Calculated properties

formula; case; method; remark; result
α-cristobalite SiO2(101) with 4.9 single silanols per nm²; "reaction Hf-O-H* + Hf(NMe2)4 → Hf-O-Hf(NMe2)3* + HNMe2 (next cycle's ligand exchange; following O-H* + HfCl4 → O-HfCl3* + HCl and then O-HfCl3* + H2O → O-HfCl2(OH)* + HCl and then O-HfCl2(OH)* + H2O → O-HfCl(OH)2* + HCl and then O-HfCl(OH)2* + H2O → O-Hf(OH)3* + HCl; the grafted Hf is bonded to one O and one OH of the surface), 1.63 nm² cell"; transition-state theory on rev-vdW-DF2//r²SCAN+rVV10; "r2SCAN+rVV10 missed its lab check on barriers; a lower path may exist; other bonds change too; the products lie above the transition state"; "log10 of the rate constant of crossing the barrier in s⁻¹ (from the adsorbed state, 100 °C) 11.5; log10 of the rate constant of crossing the barrier in s⁻¹ (from the adsorbed state, 200 °C) 11.9; log10 of the rate constant of crossing the barrier in s⁻¹ (from the adsorbed state, 300 °C) 12.2"
otherwise clean Si(001)-2×1 with in-plane strain ε∥ = −3.0%; "reaction GeH3* → GeH2* + H* (decomposition of an adsorbed fragment; the group's H moves to a surface Si atom that is two bonds from its site, and its Ge atom bonds to a surface Si atom that is bonded to its site) at the two atoms of one dimer (Si-GeH3 and Si-H), 2.22 nm² cell"; transition-state theory on RPBE//r²SCAN+rVV10; "r2SCAN+rVV10 missed its lab check on barriers; a bare dimer is flat rather than buckled in some state; a state with two lone dangling bonds may have a lower, spin-polarized form"; "log10 of the rate constant of crossing the barrier in s⁻¹ (400 °C) 6.6; log10 of the rate constant of crossing the barrier in s⁻¹ (600 °C) 8.1; log10 of the rate constant of crossing the barrier in s⁻¹ (800 °C) 8.9; log10 of the rate constant of crossing the barrier in s⁻¹ (1000 °C) 9.6"